Q: What does r²SCAN give for ScAg5Zn6 (Immm, no. 71)?
A: The elastic stiffness constant C44 is 56.3 GPa, the elastic stiffness constant C55 is 25.6 GPa and the elastic stiffness constant C66 is 44.0 GPa.

Q: What does r²SCAN give for CdPd(CN)6 (Fm-3m)?
A: The number of 4d electrons per cadmium atom in filled states is 10, the occupied Cd 4d band center relative to the valence band maximum is -4.64 eV, the number of 4d electrons per palladium atom in filled states is 8.4, the occupied Pd 4d band center relative to the valence band maximum is -4.12 eV, the number of 2p electrons per carbon atom in filled states is 2.5 and the occupied C 2p band center relative to the valence band maximum is -1.89 eV.

Task: estimate the r2SCAN+SOC result for KRe2O4F7 (P2/c, no. 13).
Answer: r2SCAN gap with SOC 3.50 eV

Q: What does r²SCAN give for Ba2RhPt3Sb4 (P-4m2, no. 115)?
A: The average Bader volume of Ba is 25.2 Å3, the average Bader volume of Rh is 21.9 Å3, the average Bader volume of Pt is 25.4 Å3 and the average Bader volume of Sb is 23.2 Å3.

Task: estimate the r²SCAN result for VFePd4 (Pmmm).
Answer: hyperbolic bandwidth 0.00 eV and mean imaginary dielectric constant ε₂ due to interband transitions at wavelengths of 800 to 2500 nm 47

Task: estimate the r²SCAN result for Mg4Pd2PtAu (R-3m, no. 166).
Answer: real part of the dielectric function at 633 nm -11 and imaginary relative permittivity (2nk) at 633 nm 7.3

Task: estimate the r2SCAN+rVV10 result for La14CSb8O7 (P4bm, no. 100).
Answer: EFG tensor eigenvalue V_zz for C 0.36 ×10²¹ V/m² and EFG asymmetry (C) 0.00

Task: estimate the r2SCAN+rVV10 result for NiS6Br2 (P-1, no. 2).
Answer: m_e* (DOS) 3.0 m_0, effective DOS N_c (T = 300 K) 1.3e+20 cm^-3, spacing of the two lowest CBs 1.05 eV, effective hole mass 3.3 m_0, m_h* (DOS) 7.8 m_0 and hole effective density of states (Nv) at 300 K 5.5e+20 cm^-3

Q: What does r2SCAN+rVV10 give for BaPtAuSb2 (P21/m)?
A: The number of 5p electrons per barium atom in filled states is 6.0, the mean energy of the filled barium 5p states measured from the Fermi level is -13.58 eV, the number of 5d electrons per platinum atom in filled states is 9.1, the mean energy of the filled platinum 5d states measured from the Fermi level is -3.67 eV, the number of 5d electrons per gold atom in filled states is 9.7 and the mean energy of the filled gold 5d states measured from the Fermi level is -4.62 eV.

Task: estimate the r2SCAN+U shifted to the HSE06 gap result for K3Ba2WO6 (P-1, no. 2).
Answer: computed absorption onset relative to the band gap 0.49 eV, direct-transition absorption onset at α = 10 × 10⁴ cm⁻¹ 4.15 eV, direct absorption coefficient at 589 nm 1.1 per μm and ideal solar cell efficiency η (thickness L = 0.5 μm, direct absorption) 17.1 %

Task: estimate the r²SCAN result for La3NiSn3 (C2/m, no. 12).
Answer: number of 5s electrons per tin atom in filled states 1.4, mean energy of the filled tin 5s states measured from the Fermi level -7.36 eV, number of 5p electrons per tin atom in filled states 2.8 and mean energy of the filled tin 5p states measured from the Fermi level -2.16 eV

Task: estimate the r²SCAN result for CaPdGe3 (P2/m, no. 10).
Answer: average Bader volume of Ca 14.0 Å3, average Bader volume of Pd 21.7 Å3 and average Bader volume of Ge 21.7 Å3

Task: estimate the r²SCAN result for La12CuIn3 (P4/mmm, no. 123).
Answer: saturation magnetization 0.012 T and spin polarization at E_F 1 %

Q: What does r2SCAN shifted to the HSE06 gap give for BaNb8O14 (Pbam, no. 55)?
A: The n_a(589 nm) is 3.24, the n (E ∥ b, λ = 589 nm) is 3.10 and the RI at 589 nm (along c) is 3.53.

Q: What does r²SCAN give for Sc2Cu2In (P4/mbm)?
A: The reflectivity at 450 nm is 54 %, the reflectivity at 550 nm is 50 %, the reflectivity at 633 nm is 51 % and the reflectivity at 650 nm is 54 %.

Q: What does r²SCAN give for ScIr2Zn (P4/mmm, no. 123)?
A: The λ at the reflectance dip is 460 nm and the reflectivity at the dip wavelength is 44 %.

Task: estimate the r²SCAN result for Cu3NiS4 (I-42m).
Answer: mean Bader effective charge Q_B of Cu 0.64 e, mean Bader effective charge Q_B of Ni 0.73 e and mean Bader effective charge Q_B of S -0.66 e

Q: What does r²SCAN give for BaSr2TeO6 (P21/c)?
A: The m_e* (DOS) is 0.50 m_0, the effective DOS N_c (T = 300 K) is 8.9e+18 cm^-3, the spacing of the two lowest CBs is 0.05 eV, the effective hole mass is 3.9 m_0, the m_h* (DOS) is 4.9 m_0 and the hole effective density of states (Nv) at 300 K is 2.7e+20 cm^-3.

Q: What does HSE give for MgTaNbO6 (P-31c, no. 163)?
A: The computed minimum direct band gap is 5.00 eV, the computed band gap including spin-orbit coupling is 4.80 eV and the computed smallest same-k valence-to-conduction gap with SOC is 5.00 eV.

Task: estimate the r²SCAN result for SrAuGa (Imm2).
Answer: number of 5d electrons per gold atom in filled states 9.7, mean energy of the filled gold 5d states measured from the Fermi level -4.62 eV, number of 4s electrons per gallium atom in filled states 1.5, mean energy of the filled gallium 4s states measured from the Fermi level -5.99 eV, number of 4p electrons per gallium atom in filled states 2.7 and mean energy of the filled gallium 4p states measured from the Fermi level -2.05 eV

Q: What does r2SCAN+SOC give for Sr2Al2O5 (Ima2, no. 46)?
A: The valence-band spin splitting is 0.00 meV and the conduction-band spin splitting Δ_c is 0.00 meV.

Task: estimate the r2SCAN+rVV10 result for CsGd2CuS4 (Cmcm).
Answer: number of 5p electrons per cesium atom in filled states 6.0, occupied Cs 5p band center relative to the valence band maximum -8.04 eV, number of 5d electrons per gadolinium atom in filled states 1.8, number of 4f electrons per gadolinium atom in filled states 7.1, occupied Gd 4f band center relative to the valence band maximum -4.94 eV and number of 3d electrons per copper atom in filled states 9.7

Task: estimate the r²SCAN result for Na5P3O10 (sodium triphosphate) (C2/c, no. 15).
Answer: electron effective mass 0.54 m_0

Task: estimate the r2SCAN+rVV10 shifted to the HSE06 gap result for C2H8CdN4O8Re2S2 (P-1, no. 2).
Answer: refractive index n (λ → ∞) 1.92, optical permittivity ε_opt 3.69, real refractive index (589 nm) 1.97, long-wavelength Δn 0.128, 589 nm birefringence 0.139 and reciprocal dispersive power 25